Relaxed structures from a DFT study of Ir on Si's site at the Lomer edge dislocation in Si (Fd-3m)

They can include metastable forms and reference structures, such as a clean host or a free molecule. Learned potentials proposed many of the starting structures, and made any amorphous part.

The defect in the dipole's cell (IrSi559, net moment 1 μB), relaxed in r2SCAN:
560
Lattice="19.118 -19.3038 -1.9265 19.1181 19.3038 1.9234 0 0 15.3992" pbc="T T T"
Si 19.187 -17.247 -0.001
Si 21.208 -15.867 -0.001
Si 17.372 -15.844 -0.001
Si 15.889 -11.681 0
Si 19.623 -11.741 -0.001
Si 23.466 -11.734 -0.001
Si 12.114 -11.565 -0.001
Si 25.447 -10.37 0
Si 10.19 -10.289 -0.005
Si 14.04 -10.301 -0.001
Si 17.778 -10.32 -0.001
Si 21.548 -10.347 -0.001
Si 8.272 -6.469 -0.004
Si 12.114 -6.47 -0.003
Si 15.823 -6.313 -0.002
Si 19.53 -6.195 -0.001
Si 23.397 -6.167 0
Si 27.352 -6.036 0.001
Si 31.275 -6.036 0
Si 10.193 -5.236 -0.003
Si 6.49 -5.019 -0.004
Si 13.898 -5.022 -0.003
Si 17.577 -4.818 -0.002
Si 21.395 -4.806 -0.001
Si 25.29 -4.74 0.003
Si 33.338 -4.742 -0.001
Si 29.314 -4.572 0.003
Si 9.003 -1.242 -0.003
Si 11.386 -1.243 -0.002
Si 5.408 -0.763 -0.001
Si 14.98 -0.764 -0.002
Si 1.535 -0.707 0
Si 18.853 -0.709 -0.001
Si 22.724 -0.667 -0.002
Si 35.894 -0.665 -0.001
Si 26.664 -0.512 0.027
Si 31.945 -0.543 0.002
Si 25.71 3.836 1.821
Si 18.852 -18.592 1.925
Si 17.571 -14.488 1.924
Si 21.39 -14.496 1.923
Si 19.524 -13.109 1.924
Si 23.392 -13.136 1.923
Si 15.819 -12.992 1.925
Si 10.192 -9.008 1.92
Si 14.043 -9.015 1.922
Si 17.78 -8.984 1.924
Si 21.549 -8.956 1.924
Si 25.448 -8.935 1.925
Si 29.312 -8.928 1.924
Si 8.261 -7.743 1.921
Si 12.124 -7.745 1.921
Si 15.888 -7.627 1.923
Si 19.625 -7.563 1.924
Si 23.468 -7.57 1.925
Si 27.376 -7.485 1.926
Si 10.194 -3.991 1.922
Si 6.584 -3.718 1.922
Si 13.807 -3.721 1.922
Si 17.39 -3.461 1.923
Si 21.219 -3.436 1.924
Si 25.168 -3.345 1.928
Si 33.464 -3.345 1.924
Si 29.314 -3.113 1.929
Si 8.506 -2.475 1.922
Si 11.884 -2.477 1.922
Si 4.986 -2.096 1.923
Si 15.404 -2.098 1.922
Si 19.201 -2.055 1.922
Si 23.063 -2.022 1.921
Si 35.568 -2.02 1.924
Si 27.06 -1.899 1.93
Si 31.571 -1.898 1.927
Si 7.938 1.896 1.923
Si 12.456 1.895 1.923
Si 3.933 2.023 1.924
Si 16.467 2.023 1.922
Si 20.347 2.059 1.92
Si 24.19 2.108 1.913
Si 34.497 2.101 1.923
Si 30.963 2.484 1.945
Si 10.196 3.11 1.924
Si 6.041 3.343 1.924
Si 14.354 3.342 1.923
Si 18.314 3.437 1.92
Si 22.167 3.468 1.923
Si 32.896 3.724 1.926
Si 29.14 3.862 1.929
Si 8.257 7.482 1.925
Si 12.131 7.482 1.924
Si 16.038 7.569 1.923
Si 19.88 7.565 1.92
Si 23.607 7.636 1.915
Si 27.374 7.756 1.916
Si 10.194 8.925 1.926
Si 14.058 8.933 1.924
Si 17.955 8.957 1.922
Si 21.718 8.994 1.919
Si 25.453 9.019 1.918
Si 23.68 12.998 1.919
Si 16.111 13.135 1.924
Si 19.974 13.112 1.921
Si 18.11 14.499 1.923
Si 21.926 14.491 1.921
Ir 27.458 2.377 2.057
Si 19.197 -17.248 3.85
Si 21.214 -15.866 3.849
Si 17.387 -15.843 3.85
Si 15.888 -11.681 3.85
Si 19.623 -11.742 3.849
Si 23.466 -11.734 3.849
Si 12.106 -11.58 3.833
Si 25.447 -10.37 3.849
Si 10.193 -10.288 3.845
Si 14.032 -10.31 3.841
Si 17.778 -10.32 3.849
Si 21.547 -10.348 3.849
Si 8.273 -6.469 3.846
Si 12.114 -6.471 3.846
Si 15.823 -6.313 3.848
Si 19.53 -6.195 3.849
Si 10.194 -5.236 3.847
Si 6.49 -5.019 3.846
Si 13.898 -5.022 3.847
Si 17.577 -4.819 3.848
Si 21.395 -4.808 3.848
Si 9.006 -1.241 3.847
Si 11.388 -1.243 3.847
Si 5.412 -0.763 3.848
Si 14.984 -0.763 3.846
Si 1.543 -0.708 3.849
Si 18.861 -0.708 3.845
Si 22.748 -0.661 3.841
Si 35.914 -0.669 3.848
Si 7.546 0.546 3.848
Si 12.847 0.545 3.848
Si 3.604 0.669 3.849
Si 16.794 0.668 3.846
Si 20.676 0.71 3.844
Si 24.568 0.767 3.845
Si 34.109 0.761 3.85
Si 10.195 4.572 3.849
Si 6.168 4.741 3.849
Si 14.222 4.739 3.848
Si 18.119 4.806 3.845
Si 21.936 4.817 3.845
Si 25.614 5.036 3.826
Si 33.011 5.022 3.848
Si 29.271 5.2 3.818
Si 8.231 6.035 3.85
Si 12.158 6.034 3.849
Si 16.114 6.166 3.847
Si 19.981 6.196 3.843
Si 23.677 6.32 3.839
Si 31.204 6.439 3.828
Si 27.389 6.487 3.845
Si 17.956 10.348 3.847
Si 21.721 10.327 3.844
Si 25.454 10.3 3.845
Si 14.058 10.368 3.849
Si 16.037 11.734 3.849
Si 19.876 11.746 3.847
Si 23.611 11.687 3.845
Si 22.117 15.847 3.846
Si 18.291 15.87 3.848
Si 20.307 17.253 3.848
Si 23.396 -6.169 3.851
Si 27.351 -6.038 3.852
Si 31.275 -6.037 3.85
Si 25.288 -4.744 3.853
Si 33.337 -4.741 3.85
Si 29.313 -4.576 3.852
Si 26.683 -0.571 3.869
Si 32.001 -0.569 3.86
Si 28.22 1.148 3.892
Si 30.566 1.219 3.878
Si 12.131 11.819 3.851
Si 25.716 3.713 5.74
Si 18.847 -18.592 5.775
Si 17.576 -14.486 5.775
Si 21.392 -14.496 5.774
Si 19.528 -13.108 5.775
Si 23.394 -13.136 5.774
Si 15.824 -12.991 5.777
Si 10.194 -9.009 5.77
Si 14.04 -9.021 5.767
Si 17.779 -8.985 5.775
Si 21.548 -8.957 5.775
Si 25.448 -8.936 5.775
Si 29.312 -8.929 5.775
Si 8.262 -7.744 5.77
Si 12.125 -7.745 5.771
Si 15.885 -7.631 5.77
Si 19.624 -7.563 5.774
Si 23.467 -7.571 5.776
Si 27.375 -7.486 5.776
Si 10.195 -3.99 5.771
Si 6.584 -3.717 5.771
Si 13.808 -3.72 5.771
Si 17.39 -3.462 5.772
Si 21.221 -3.434 5.771
Si 25.16 -3.355 5.783
Si 33.467 -3.349 5.78
Si 29.318 -3.12 5.781
Si 8.507 -2.474 5.771
Si 11.885 -2.477 5.772
Si 4.986 -2.095 5.773
Si 15.405 -2.097 5.771
Si 19.201 -2.054 5.771
Si 23.064 -2.019 5.77
Si 35.569 -2.019 5.774
Si 27.063 -1.922 5.795
Si 31.574 -1.905 5.784
Si 7.939 1.896 5.773
Si 12.452 1.895 5.772
Si 3.937 2.023 5.774
Si 16.457 2.021 5.771
Si 20.317 2.052 5.768
Si 24.116 2.095 5.766
Si 34.521 2.098 5.775
Si 27.634 2.457 5.763
Si 31.01 2.482 5.787
Si 10.195 3.11 5.774
Si 6.043 3.343 5.774
Si 14.348 3.341 5.772
Si 18.298 3.436 5.77
Si 22.127 3.458 5.768
Si 32.929 3.727 5.778
Si 29.309 3.986 5.762
Si 8.257 7.482 5.775
Si 12.132 7.482 5.774
Si 16.04 7.568 5.772
Si 19.882 7.563 5.769
Si 23.614 7.629 5.766
Si 27.379 7.757 5.77
Si 10.194 8.925 5.776
Si 14.059 8.933 5.774
Si 17.957 8.956 5.771
Si 21.723 8.988 5.767
Si 25.455 9.017 5.77
Si 23.68 12.999 5.77
Si 16.111 13.136 5.774
Si 19.974 13.113 5.771
Si 18.11 14.5 5.773
Si 21.927 14.491 5.771
Si 19.194 -17.248 7.7
Si 21.212 -15.866 7.699
Si 17.384 -15.842 7.7
Si 15.889 -11.681 7.703
Si 19.624 -11.741 7.7
Si 23.466 -11.734 7.699
Si 12.119 -11.562 7.697
Si 25.447 -10.37 7.7
Si 10.192 -10.291 7.694
Si 14.043 -10.298 7.698
Si 17.779 -10.32 7.701
Si 21.549 -10.346 7.701
Si 8.274 -6.468 7.694
Si 12.117 -6.468 7.694
Si 15.82 -6.318 7.697
Si 19.53 -6.194 7.698
Si 23.394 -6.171 7.703
Si 27.351 -6.039 7.703
Si 31.276 -6.039 7.702
Si 10.195 -5.236 7.696
Si 6.491 -5.019 7.695
Si 13.9 -5.021 7.696
Si 17.574 -4.822 7.697
Si 21.396 -4.806 7.697
Si 25.286 -4.747 7.708
Si 33.339 -4.745 7.703
Si 29.315 -4.578 7.704
Si 9.004 -1.242 7.697
Si 11.386 -1.244 7.697
Si 5.41 -0.763 7.698
Si 14.979 -0.765 7.696
Si 1.538 -0.707 7.699
Si 18.852 -0.711 7.696
Si 22.727 -0.668 7.695
Si 35.902 -0.666 7.699
Si 26.668 -0.55 7.704
Si 31.961 -0.544 7.702
Si 7.545 0.546 7.698
Si 12.844 0.545 7.697
Si 3.602 0.669 7.699
Si 16.788 0.668 7.696
Si 20.662 0.709 7.695
Si 24.536 0.765 7.695
Si 34.094 0.767 7.7
Si 28.121 1.24 7.71
Si 30.5 1.243 7.707
Si 10.195 4.571 7.699
Si 6.168 4.741 7.699
Si 14.221 4.739 7.697
Si 18.116 4.806 7.695
Si 21.933 4.815 7.692
Si 25.615 5.018 7.669
Si 33.016 5.025 7.703
Si 29.307 5.228 7.692
Si 8.231 6.035 7.7
Si 12.157 6.034 7.699
Si 16.113 6.166 7.697
Si 19.98 6.195 7.694
Si 23.686 6.307 7.684
Si 27.393 6.472 7.688
Si 31.226 6.466 7.694
Si 17.956 10.347 7.696
Si 21.723 10.324 7.691
Si 25.455 10.299 7.695
Si 14.058 10.368 7.699
Si 16.038 11.733 7.699
Si 19.877 11.744 7.695
Si 23.612 11.686 7.694
Si 12.131 11.818 7.701
Si 22.117 15.848 7.696
Si 18.291 15.871 7.698
Si 20.308 17.254 7.697
Si 18.844 -18.592 9.624
Si 17.572 -14.487 9.626
Si 21.39 -14.496 9.624
Si 19.525 -13.109 9.625
Si 23.392 -13.136 9.624
Si 15.818 -12.996 9.628
Si 10.196 -9.005 9.615
Si 14.04 -9.021 9.629
Si 17.78 -8.984 9.625
Si 21.549 -8.956 9.627
Si 25.448 -8.935 9.626
Si 29.312 -8.929 9.625
Si 8.262 -7.743 9.619
Si 12.127 -7.743 9.619
Si 15.885 -7.63 9.626
Si 19.625 -7.562 9.624
Si 23.468 -7.569 9.629
Si 27.375 -7.485 9.627
Si 10.194 -3.991 9.621
Si 6.583 -3.718 9.621
Si 13.806 -3.721 9.622
Si 17.388 -3.463 9.621
Si 21.217 -3.436 9.623
Si 25.165 -3.341 9.629
Si 33.462 -3.342 9.625
Si 29.314 -3.112 9.627
Si 8.506 -2.475 9.621
Si 11.884 -2.477 9.622
Si 4.985 -2.096 9.623
Si 15.403 -2.098 9.622
Si 19.198 -2.056 9.621
Si 23.058 -2.019 9.623
Si 35.567 -2.019 9.624
Si 27.061 -1.895 9.632
Si 31.566 -1.894 9.627
Si 7.938 1.896 9.623
Si 12.45 1.895 9.622
Si 3.935 2.022 9.624
Si 16.453 2.021 9.621
Si 20.311 2.053 9.619
Si 24.107 2.099 9.619
Si 34.516 2.1 9.625
Si 27.619 2.479 9.635
Si 30.995 2.477 9.634
Si 10.194 3.11 9.623
Si 6.042 3.343 9.624
Si 14.346 3.341 9.623
Si 18.293 3.437 9.62
Si 22.119 3.46 9.619
Si 25.7 3.726 9.603
Si 32.917 3.722 9.627
Si 29.306 3.992 9.624
Si 8.257 7.482 9.625
Si 12.131 7.482 9.624
Si 16.038 7.569 9.622
Si 19.88 7.563 9.618
Si 23.613 7.625 9.608
Si 27.379 7.747 9.614
Si 10.194 8.925 9.626
Si 14.058 8.933 9.624
Si 17.956 8.956 9.621
Si 21.723 8.987 9.613
Si 25.456 9.012 9.617
Si 23.68 13 9.618
Si 16.112 13.134 9.626
Si 19.973 13.115 9.617
Si 18.109 14.501 9.622
Si 21.926 14.492 9.62
Si 19.191 -17.249 11.55
Si 21.21 -15.867 11.549
Si 19.621 -11.742 11.55
Si 23.465 -11.734 11.549
Si 25.447 -10.371 11.55
Si 10.195 -10.282 11.54
Si 17.777 -10.32 11.549
Si 21.546 -10.348 11.55
Si 8.273 -6.469 11.545
Si 12.114 -6.47 11.546
Si 15.823 -6.313 11.548
Si 19.53 -6.194 11.548
Si 10.194 -5.236 11.546
Si 6.49 -5.02 11.545
Si 13.898 -5.022 11.547
Si 17.577 -4.818 11.548
Si 21.395 -4.806 11.548
Si 9.003 -1.242 11.546
Si 11.386 -1.244 11.547
Si 5.409 -0.764 11.548
Si 14.979 -0.765 11.546
Si 1.536 -0.708 11.549
Si 18.85 -0.711 11.546
Si 22.724 -0.666 11.548
Si 35.898 -0.665 11.549
Si 7.544 0.546 11.548
Si 12.843 0.545 11.547
Si 3.601 0.669 11.549
Si 16.787 0.668 11.546
Si 20.659 0.71 11.545
Si 24.531 0.769 11.548
Si 10.194 4.571 11.549
Si 6.167 4.741 11.549
Si 14.219 4.739 11.548
Si 18.113 4.807 11.545
Si 21.927 4.817 11.543
Si 25.602 5.03 11.524
Si 29.303 5.237 11.549
Si 8.23 6.034 11.55
Si 12.156 6.034 11.549
Si 16.111 6.167 11.547
Si 19.976 6.197 11.544
Si 23.674 6.316 11.534
Si 27.387 6.477 11.541
Si 31.224 6.47 11.549
Si 17.956 10.347 11.547
Si 21.717 10.333 11.532
Si 25.456 10.3 11.539
Si 14.058 10.368 11.55
Si 16.038 11.732 11.55
Si 19.873 11.75 11.54
Si 23.611 11.687 11.541
Si 22.116 15.847 11.546
Si 18.289 15.87 11.548
Si 20.306 17.253 11.547
Si 17.38 -15.843 11.55
Si 15.886 -11.682 11.551
Si 12.105 -11.578 11.563
Si 14.032 -10.31 11.556
Si 23.399 -6.162 11.554
Si 27.351 -6.035 11.552
Si 31.274 -6.036 11.551
Si 25.294 -4.732 11.558
Si 33.336 -4.74 11.55
Si 29.312 -4.572 11.553
Si 26.664 -0.54 11.557
Si 31.956 -0.544 11.554
Si 34.09 0.767 11.55
Si 28.118 1.249 11.568
Si 30.497 1.246 11.562
Si 33.007 5.02 11.555
Si 12.131 11.818 11.553
Si 25.693 3.731 13.449
Si 23.594 7.654 13.441
Si 18.841 -18.592 13.474
Si 17.568 -14.487 13.475
Si 21.389 -14.496 13.473
Si 19.523 -13.109 13.474
Si 23.391 -13.137 13.473
Si 15.815 -12.993 13.476
Si 10.192 -9.008 13.47
Si 14.043 -9.015 13.474
Si 17.78 -8.984 13.474
Si 21.549 -8.956 13.474
Si 25.448 -8.934 13.474
Si 29.312 -8.928 13.474
Si 8.261 -7.743 13.47
Si 12.124 -7.745 13.471
Si 15.888 -7.627 13.473
Si 19.625 -7.562 13.473
Si 23.468 -7.57 13.475
Si 27.376 -7.484 13.476
Si 10.194 -3.991 13.471
Si 6.583 -3.719 13.471
Si 13.806 -3.72 13.472
Si 17.39 -3.46 13.472
Si 21.219 -3.435 13.473
Si 25.172 -3.329 13.487
Si 33.461 -3.343 13.475
Si 29.314 -3.108 13.478
Si 8.505 -2.475 13.471
Si 11.883 -2.477 13.472
Si 4.985 -2.097 13.473
Si 15.403 -2.097 13.472
Si 19.2 -2.053 13.473
Si 23.059 -2.018 13.474
Si 35.565 -2.019 13.474
Si 27.07 -1.873 13.489
Si 31.565 -1.897 13.478
Si 7.937 1.896 13.473
Si 12.45 1.895 13.473
Si 3.934 2.022 13.474
Si 16.453 2.021 13.472
Si 20.31 2.054 13.47
Si 24.103 2.102 13.472
Si 34.51 2.099 13.476
Si 27.611 2.481 13.503
Si 30.983 2.477 13.494
Si 10.193 3.11 13.473
Si 6.041 3.343 13.474
Si 14.345 3.341 13.473
Si 18.293 3.437 13.471
Si 22.117 3.462 13.469
Si 32.909 3.72 13.482
Si 29.298 3.998 13.481
Si 8.256 7.482 13.475
Si 12.131 7.481 13.474
Si 16.038 7.569 13.472
Si 19.879 7.564 13.469
Si 27.382 7.765 13.457
Si 10.194 8.925 13.476
Si 14.057 8.933 13.474
Si 17.955 8.956 13.472
Si 21.708 9.006 13.456
Si 25.452 9.02 13.464
Si 23.679 12.999 13.467
Si 16.11 13.137 13.474
Si 19.974 13.112 13.469
Si 18.11 14.5 13.473
Si 21.926 14.491 13.47
Si 25.571 5.107 15.315
Si 7.544 0.546 15.398
Si 12.845 0.545 15.397
Si 3.6 0.669 15.399
Si 16.789 0.668 15.396
Si 20.664 0.71 15.395
Si 24.53 0.764 15.394
Si 34.081 0.765 15.399
Si 30.481 1.243 15.422
Si 10.194 4.571 15.398
Si 6.167 4.741 15.399
Si 14.221 4.739 15.398
Si 18.115 4.808 15.396
Si 21.931 4.819 15.394
Si 33.005 5.023 15.404
Si 29.267 5.194 15.436
Si 8.23 6.034 15.4
Si 12.157 6.034 15.399
Si 16.112 6.167 15.397
Si 19.977 6.196 15.396
Si 23.638 6.36 15.366
Si 31.196 6.44 15.416
Si 27.393 6.496 15.382
Si 17.956 10.348 15.396
Si 21.721 10.327 15.391
Si 25.453 10.301 15.391
Si 14.058 10.368 15.399
Si 16.037 11.734 15.398
Si 19.876 11.746 15.395
Si 23.61 11.688 15.392
Si 12.131 11.819 15.401
Si 22.115 15.847 15.396
Si 18.289 15.87 15.398
Si 20.305 17.253 15.397
Si 28.088 1.323 15.502
